First-principles data

Formula  Space group  Method  Result
orthorhombic Ag$_5$Au$_6$Bi  Immm, #71  r²SCAN  imaginary part of the dielectric constant due to interband transitions at 0.5 eV 125; imaginary part of the dielectric constant due to interband transitions at 0.75 eV 91; imaginary part of the dielectric constant due to interband transitions at 1 eV 55; imaginary part of the dielectric constant due to interband transitions at 1.25 eV 34; imaginary part of the dielectric constant due to interband transitions at 1.5 eV 22; imaginary part of the dielectric constant due to interband transitions at 2 eV 12
tetragonal Nb$_5$GaGe$_2$  I4/mcm, #140  r²SCAN  imaginary part of the dielectric constant due to interband transitions at 0.5 eV 77; imaginary part of the dielectric constant due to interband transitions at 0.75 eV 53; imaginary part of the dielectric constant due to interband transitions at 1 eV 38; imaginary part of the dielectric constant due to interband transitions at 1.25 eV 32; imaginary part of the dielectric constant due to interband transitions at 1.5 eV 25; imaginary part of the dielectric constant due to interband transitions at 2 eV 21
orthorhombic MgRh$_5$  Cmmm, #65  r²SCAN  imaginary part of the dielectric constant due to interband transitions at 3 eV 15; imaginary part of the dielectric constant due to interband transitions at 5 eV 4.9
tetragonal Fe$_4$CoB$_2$P  I4/mcm, #140  r²SCAN  imaginary part of the dielectric constant due to interband transitions at 3 eV 13; imaginary part of the dielectric constant due to interband transitions at 5 eV 7.8
Ta5Nb5W2  C2/m  r²SCAN  imaginary part of the dielectric constant due to interband transitions at 3 eV 19; imaginary part of the dielectric constant due to interband transitions at 5 eV 21
SrIrSn2Ge  I4mm  r²SCAN  imaginary part of the dielectric constant due to interband transitions at 3 eV 13; imaginary part of the dielectric constant due to interband transitions at 5 eV 8.3
triclinic Cu$_7$GaAl$_4$  P$\bar{1}$, #2  r²SCAN  imaginary part of the dielectric constant due to interband transitions at 3 eV 18; imaginary part of the dielectric constant due to interband transitions at 5 eV 6.6
orthorhombic TiRuP  Pnma, #62  r²SCAN  imaginary part of the dielectric constant due to interband transitions at 3 eV 18; imaginary part of the dielectric constant due to interband transitions at 5 eV 11
tetragonal HfNiZn$_5$  P4/mmm, #123  r²SCAN  imaginary part of the dielectric constant due to interband transitions at 3 eV 12; imaginary part of the dielectric constant due to interband transitions at 5 eV 5.9
tetragonal La$_2$Rh$_4$ZnSn$_3$  P$\bar{4}$m2, #115  r²SCAN  imaginary part of the dielectric constant due to interband transitions at 3 eV 8.6; imaginary part of the dielectric constant due to interband transitions at 5 eV 6.0
Hg2UCl5  #139  r²SCAN+rVV10  imaginary part of the dielectric constant due to interband transitions at 3 eV 0.29; imaginary part of the dielectric constant due to interband transitions at 5 eV 1.3
hexagonal Sc$_4$InC$_2$S  P$\bar{6}$m2, #187  r²SCAN  imaginary part of the dielectric constant due to interband transitions at 3 eV 8.2; imaginary part of the dielectric constant due to interband transitions at 5 eV 8.0
tetragonal Pu$_2$TcAu  P4/mmm, #123  r²SCAN  imaginary part of the dielectric constant due to interband transitions at 0.5 eV 79; imaginary part of the dielectric constant due to interband transitions at 0.75 eV 60; imaginary part of the dielectric constant due to interband transitions at 1 eV 43; imaginary part of the dielectric constant due to interband transitions at 1.25 eV 40; imaginary part of the dielectric constant due to interband transitions at 1.5 eV 35; imaginary part of the dielectric constant due to interband transitions at 2 eV 27
tetragonal BaIrCuGa$_2$  P4/mmm, #123  r²SCAN  imaginary part of the dielectric constant due to interband transitions at 3 eV 16; imaginary part of the dielectric constant due to interband transitions at 5 eV 9.9
tetragonal Mg$_2$Ir$_5$GaSi$_2$  P4/mbm, #127  r²SCAN  imaginary part of the dielectric constant due to interband transitions at 0.5 eV 87; imaginary part of the dielectric constant due to interband transitions at 0.75 eV 43; imaginary part of the dielectric constant due to interband transitions at 1 eV 26; imaginary part of the dielectric constant due to interband transitions at 1.25 eV 23; imaginary part of the dielectric constant due to interband transitions at 1.5 eV 19; imaginary part of the dielectric constant due to interband transitions at 2 eV 14
tetragonal LaSc$_2$Pd$_3$  P4/mmm, #123  r²SCAN  imaginary part of the dielectric constant due to interband transitions at 0.5 eV 44; imaginary part of the dielectric constant due to interband transitions at 0.75 eV 29; imaginary part of the dielectric constant due to interband transitions at 1 eV 27; imaginary part of the dielectric constant due to interband transitions at 1.25 eV 24; imaginary part of the dielectric constant due to interband transitions at 1.5 eV 19; imaginary part of the dielectric constant due to interband transitions at 2 eV 11